Simulation summary

[MS2] Al-Ag compound AlAg [No. 123]: calculated electronic band gap = 0.00 eV
[GGA-PBEsol] Li-Ag-Cd compound LiAg₂Cd [No. 225], (110) facet, film thickness 6.9 Å (remark: doubtful): density of states N(E) averaged over approximately E_F ± 0.2 eV = 0.381 states/eV per atom
[GGA-PBEsol] AgAlO2 [Pna21]: heat of formation = -1.92 eV per atom
[HSE06@PBE] Cd₂HgS₂Se [No. 156]: calculated electronic band gap = 0.96 eV
[r²SCAN] TiNbAlC (titanium niobium aluminum carbide) [No. 164], point defect Tiᵢ[0], 32-atom simulation cell, with respect to the elemental phases: defect formation enthalpy ΔH_f = 2.95 eV
[PBEsol+D3(BJ)] SrF2 [I4/mmm], under -2.25% of biaxial strain in the (001) plane: calculated widest band gap in the vicinity of the Fermi level = 6.902 eV, calculated HOMO-LUMO gap = 6.902 eV
[GGA-PBEsol] ZrGeO4 [I-4m2]: heat of formation = -2.53 eV per atom
[LDA] Cd₅STe₄ [No. 8], point defect Bi(Te) (site 1 of 4), 1 out of 12 (remark: doubtful: the moment doesn't fit the electron count, so bands are partly filled on this k-mesh): net magnetic moment of the simulation cell (spin only) = 0.555 μB, largest single-site spin moment (m_max) = 0.085 μB
[GGA-PBEsol] Sn₃Ge₃N₈ [No. 6], point defect V(Sn)[0] (site 1 of 3), cell size N_atoms = 28: average outward movement of the atoms coordinating the defect site = 0.053 angstrom, largest atomic shift in the host crystal = 0.361 angstrom
[vdW-DF-cx] Hf-Zr compound HfZr [No. 166] (remark: doubtful: it includes the strain energy of another functional's geometry): heat of formation = 0.07 eV per atom
[LDA] GaAl2As3 [P3m1], (11-20) surface, 8.0 Å film: ionisation energy = 5.43 eV
[GGA-PBE] Li₄Au₂SiSn [No. 160], point defect V(Au)[0] (11-fold site), cell size N_atoms = 32: density of states N(E) averaged over approximately E_F ± 0.4 eV = 0.267 states/eV per atom